Computed values

- SnInYLa (Amm2): r2SCAN average volume of lanthanum atoms by Bader partitioning 26.2 Å^3, average volume of yttrium atoms by Bader partitioning 20.1 Å^3, average volume of indium atoms by Bader partitioning 35.5 Å^3, average volume of tin atoms by Bader partitioning 39.7 Å^3
- Pt3Ba2O8 (R-3m): r2SCAN average volume of barium atoms by Bader partitioning 25.6 Å^3, average volume of platinum atoms by Bader partitioning 14.1 Å^3, average volume of oxygen atoms by Bader partitioning 13.2 Å^3
- TaSnTe2 (P63/mmc): r²SCAN+rVV10 average volume of tin atoms by Bader partitioning 33.7 Å^3, average volume of tantalum atoms by Bader partitioning 16.0 Å^3, average volume of tellurium atoms by Bader partitioning 31.1 Å^3
- Ho2Pd2In (P4/mbm): r2SCAN average volume of holmium atoms by Bader partitioning 16.3 Å^3, average volume of palladium atoms by Bader partitioning 23.9 Å^3, average volume of indium atoms by Bader partitioning 26.8 Å^3
- Ga2Pd3Sc (P63/mmc): r2SCAN average volume of scandium atoms by Bader partitioning 10.8 Å^3, average volume of palladium atoms by Bader partitioning 18.8 Å^3, average volume of gallium atoms by Bader partitioning 14.1 Å^3
- Al4Ga3AgBa2 (P-4m2): r2SCAN average volume of barium atoms by Bader partitioning 26.2 Å^3, average volume of silver atoms by Bader partitioning 26.9 Å^3, average volume of gallium atoms by Bader partitioning 28.0 Å^3, average volume of aluminum atoms by Bader partitioning 16.2 Å^3
- CaC2 (I4/mmm): r2SCAN average volume of calcium atoms by Bader partitioning 13.0 Å^3, average volume of carbon atoms by Bader partitioning 17.4 Å^3
- TaSc8 (I4/mmm): r2SCAN average volume of scandium atoms by Bader partitioning 20.4 Å^3, average volume of tantalum atoms by Bader partitioning 51.7 Å^3